DFT results

Within HSE06-D3(BJ)//r2SCAN+rVV10, the reaction [C5H12O2Si]H* + RuO4 → [C5H12O2Si]ORuO2(OH)* at a full inhibitor layer of trimethoxy(propyl)silane (bound by Si(nPr)(OMe)3 + H* → SiC5H13O2* + CH4O; 2.8 per nm²) on amorphous SiO₂ with 4.1 OH per 100 Å² of surface (supercell area of 1.45 nm²) (remark: not checked against measurements; one patch of a glass that a learned potential made; the slab has a lower form) is found to have a reaction energy (from the separated reactants to the adsorbed products) of -1.89 eV.
Within r2SCAN+rVV10, the reaction SiH2CH3* + H* → SiH2* + CH4(g) (elimination from an adsorbed fragment; the group's CH3 leaves with the other site's H) at two neighbouring atoms of a step's edge (Si-SiH2CH3 and Si-H) on otherwise H-covered Si(001)-2×1 with unrebonded SB steps (4.73 nm² cell) (remark: not checked against measurements) is found to have a reaction energy (to the separated products, at the best site found) of 0.94 eV.
Within optB88-vdW//r2SCAN+rVV10, the reaction O-H* + SiHCl3 → O-SiHCl2* + HCl on amorphous Al2O3 with 7.2 OH per nm² (1.11 nm² cell) (remark: not checked against measurements; one patch of a glass that a learned potential made; other bonds change too; the slab has a lower form) is found to have a reaction energy (from the separated reactants to the adsorbed products) of -1.48 eV, a reaction energy (from the separated reactants to the separated products) of -1.03 eV and a desorption energy of the gaseous product of 0.46 eV.
Within RPBE//rev-vdW-DF2, the reaction Ru(PF3)3* → Ru(PF3)2* + PF3* on Ru/Si-terminated CsCl-type RuSi(110) (remark: this method puts whole depositions too far uphill) is found to have a reaction energy (each species adsorbed separately) of 0.04 eV.
The reaction B-C + HF → B-F + H-C of one molecule with one B-C bond in amorphous SiBCN with 8% H (modelled as Si28B24N54C8H10) (at one 1.59 Å bond picked for a low transition state, with the attacked B bonded to 2 N and 1 C, and the leaving C to 3 B and 1 Si at angles of 99°, 116° and 126° to the bond) was studied in r2SCAN+rVV10 (remark: this method missed its lab check on reaction energies; the glass is a bond-switching model; this glass's gap and easiest reactions may be those of defects), where its reaction energy (from the free gas and the empty glass, negative if favourable) equals -2.05 eV.
Within rev-vdW-DF2, the reaction Ru(CH2CHCH2)(CH2CCH2)* → Ru(CH2CHCH2)* + CH2CCH2* on Ru(0001) (remark: this method puts whole depositions too far uphill) is found to have a reaction energy (each species adsorbed separately) of 0.17 eV.
O₂* dissociation into 2 O* on the Al/Sc-terminated Al₃Sc(111) surface was studied in optB88-vdW//rev-vdW-DF2 (remark: not checked against measurements), where its reaction energy (each species adsorbed separately) equals -5.66 eV.
*Al(C₂H₅)₃ + *TaF₅ → *Al(C₂H₅)₃F + *TaF₄ on Al-terminated Al₃Ta(110) was studied in optB88-vdW//rev-vdW-DF2 (remark: this method puts whole depositions too far uphill), where its reaction energy (each species adsorbed separately) equals -0.36 eV.
Within r2SCAN+rVV10, the etch step (*N)2GeF2 + HF(g) + H2O(g) → (*N)GeF3···*NH + H2O(g) (HF adding across the Ge-N back bond, with H2O as the proton's relay; once the site has reacted with 1 HF; Ge in place of the reacting Si atom; the site also has a dative bond to *NH2) on β-Si₃N₄(0001) with NH₂ and NH coverages of 6.0 and 6.0 nm⁻² (in-plane cell area of 1.50 nm²) (remark: not checked against measurements) is found to have a reaction energy (from the separated reactants to the separated products) of -0.69 eV, a reaction energy (from the separated reactants to the separated products, at the best site found) of -0.80 eV, a reaction energy (from the separated reactants to the adsorbed products, before desorption) of -1.30 eV and a desorption energy of the gaseous product of 0.61 eV.
Within rev-vdW-DF2, the elementary step Ti(CH₃)₂* + H* → Ti(CH₃)* + CH₄* on N/Ti-terminated TiN(100) (remark: this method puts whole depositions too far uphill) is found to have a reaction energy (each species adsorbed separately) of 0.35 eV.
The etch step HF(g) → F (on 1 Zr) + H (on 1 N) (HF splitting its H-F bond, starting over Zr and N) on (100)-oriented ZrN with a clean surface (cell area 1.36 nm²) was studied in RPBE//r2SCAN+rVV10 (remark: not checked against measurements; its electronic state is in doubt), where its reaction energy (from the separated reactants to the product) equals -1.21 eV.
SiH₃OH(ads) → SiH₂OH(ads) + H(ads) on the Mo(321) surface was studied in optB88-vdW//rev-vdW-DF2 (remark: not checked against measurements), where its reaction energy (each species adsorbed separately) equals -0.95 eV.